W3Mo3PtAg [Pmmm] by DFT (PBEsol) => density of states within about 0.2 eV of the Fermi energy 0.667 states/eV per atom, modulus of rigidity (Hill average) 119.6 GPa, Hill Young's modulus EH 314.3 GPa, VRH Poisson's ratio 0.314, longitudinal sound velocity vl (polycrystalline) 5.348 km/s, transverse acoustic velocity vT in polycrystalline form 2.784 km/s
RuIrCuPt [P4mm] by rSCAN => density of states within about 0.2 eV of the Fermi energy 0.643 states/eV per atom, average band velocity magnitude at EF 4.935 10⁵ m/s
AuLaSSe [Amm2], under 1 GPa by DFT-LDA => density of states within about 0.2 eV of the Fermi energy 0.209 states/eV per atom, average band velocity magnitude at EF 9.146 10⁵ m/s
CoRu [P3m1] by DFT (PBEsol) => density of states within about 0.2 eV of the Fermi energy 1.325 states/eV per atom, spin polarization P close to the Fermi level -12.41 %, highest spin magnetic moment among all atomic sites 1.515 Bohr magnetons
TiTaNi3Al3 [R3m] by PW91 => density of states within about 0.2 eV of the Fermi energy 0.322 states/eV per atom
Zr2SeTe3 [P3m1], at 6 GPa by rVV10 => density of states within about 0.2 eV of the Fermi energy 0.459 states/eV per atom
NbTi5C2N2 [C2], -2% biaxial strain in the (001) plane by r2SCAN meta-GGA => density of states within about 0.2 eV of the Fermi energy 0.561 states/eV per atom, strain energy per atom 14.59 meV atom⁻¹, ⟨σ∥⟩ (tension positive) -10.02 GPa
CuO (copper monoxide) [P4_2/mmc] by r2SCAN meta-GGA => density of states within about 0.2 eV of the Fermi energy 0.551 states/eV per atom, average band velocity magnitude at EF 2.973 10⁵ m/s
Ag [R-3m] by SCC-DFTB (tight binding) => density of states within about 0.2 eV of the Fermi energy 0.349 states/eV per atom, average band velocity magnitude at EF 10.95 10⁵ m/s
siderite (iron(II) carbonate), uniaxial strain ε = +1.5% along [1-100] by r2SCAN meta-GGA => density of states within about 0.2 eV of the Fermi energy 0.811 states/eV per atom, spin polarization P close to the Fermi level -100 %, highest spin magnetic moment among all atomic sites 3.679 Bohr magnetons, strain energy per atom 0.902 meV atom⁻¹, tension-positive uniaxial stress 2.337 GPa [experiment: unstrained FeCO3 (calcite type, R-3c): ordered moment 5 μB (for Fe, neutron diffraction)]
NaBa3N [P6_3/mmc] by DFT (PBEsol) => density of states within about 0.2 eV of the Fermi energy 0.768 states/eV per atom
RhCoAl2 [P4/mmm], uniaxial strain ε = +1.5% along [100] by DFT (PBEsol) => density of states within about 0.2 eV of the Fermi energy 0.395 states/eV per atom, average band velocity magnitude at EF 3.671 10⁵ m/s
Hg2AsF [P-6m2], (0001) biaxial strain, ε = -1.5% by PBE+D3(BJ) => density of states within about 0.2 eV of the Fermi energy 0.250 states/eV per atom, average band velocity magnitude at EF 6.206 10⁵ m/s
NaLaHfNbO6 [F-43m] by r2SCAN meta-GGA => density of states within about 0.2 eV of the Fermi energy 0.263 states/eV per atom
ThRu3Si2 [P6/mmm], (11-20) biaxial strain, ε = +3% by LAK => density of states within about 0.2 eV of the Fermi energy 0.683 states/eV per atom
Ti2NbAl5 [Pmm2], -1% biaxial strain in the (100) plane by DFT (PBE) => density of states within about 0.2 eV of the Fermi energy 0.486 states/eV per atom, strain energy per atom 2.140 meV atom⁻¹, ⟨σ∥⟩ (tension positive) -1.980 GPa
PbSi3C2Ge2 [P3m1] by DFT (PBEsol) => density of states within about 0.2 eV of the Fermi energy 0.144 states/eV per atom
hcp elemental magnesium by DFT-LDA => density of states within about 0.2 eV of the Fermi energy 0.383 states/eV per atom, average band velocity magnitude at EF 10.55 10⁵ m/s
SiC (carborundum) [Cm] by DFT (PBE) => density of states within about 0.2 eV of the Fermi energy 0.155 states/eV per atom
AuCu3-type YIn3 by PW91 => density of states within about 0.2 eV of the Fermi energy 0.458 states/eV per atom
Mo [Im-3m] by r²SCAN+rVV10 => density of states within about 0.2 eV of the Fermi energy 0.566 states/eV per atom, average band velocity magnitude at EF 8.364 10⁵ m/s
HfN (hafnium(III) nitride) [P6_3mc] by MS2 => density of states within about 0.2 eV of the Fermi energy 0.672 states/eV per atom, average band velocity magnitude at EF 4.266 10⁵ m/s, total energy with respect to the NaCl-type structure 517.9 meV atom⁻¹
RuRh [R-3m] by SCAN => density of states within about 0.2 eV of the Fermi energy 0.947 states/eV per atom, average band velocity magnitude at EF 6.557 10⁵ m/s
PtNi3GeSi3 [Pm] by DFT (PBE) => density of states within about 0.2 eV of the Fermi energy 0.294 states/eV per atom
Li2Mg4PtNi [R-3m] by r²SCAN+rVV10 => density of states within about 0.2 eV of the Fermi energy 0.398 states/eV per atom
ZrPtSe3Te, freestanding sheet by DFT (PBEsol) => density of states within about 0.2 eV of the Fermi energy 0.254 states/eV per atom
BaAl2SnO6 [P4/mmm] by r2SCAN meta-GGA (remark: doubtful) => density of states within about 0.2 eV of the Fermi energy 0.089 states/eV per atom
TiHf2C2N [I4mm], -4.5% uniaxial strain along [110] by DFT (PBEsol) => density of states within about 0.2 eV of the Fermi energy 0.236 states/eV per atom, strain energy per atom 47.02 meV atom⁻¹, tension-positive uniaxial stress -31.64 GPa
Nb2Se3 [P2_1/m], (001) biaxial strain, ε = -1.5% by GFN1-xTB (tight binding) => density of states within about 0.2 eV of the Fermi energy 0.890 states/eV per atom, strain energy per atom 1.643 meV atom⁻¹, ⟨σ∥⟩ (tension positive) -1.356 GPa
PtSiCSn [P3m1], under 3 GPa by DFT (PBE) => density of states within about 0.2 eV of the Fermi energy 0.368 states/eV per atom
C15 NbCo2 [Fd-3m], (110) biaxial strain, ε = -1.5% by DFT (PBE) => density of states within about 0.2 eV of the Fermi energy 1.593 states/eV per atom, strain energy per atom 8.338 meV atom⁻¹, ⟨σ∥⟩ (tension positive) -6.939 GPa
PtNi3Ge2Si2 [Pm], uniaxial strain ε = +1% along [001] by DFT (PBE) => density of states within about 0.2 eV of the Fermi energy 0.311 states/eV per atom